Formula & Space group & Method & Result \\
\hline
YAuSnS3 & Cmcm & DFT-PBEsol & reciprocal of the direction-averaged inverse hole effective mass 0.335 m_e \\
Ba2OTe & P4/nmm & DFT-PBEsol & electron band mass 0.35 m_e \\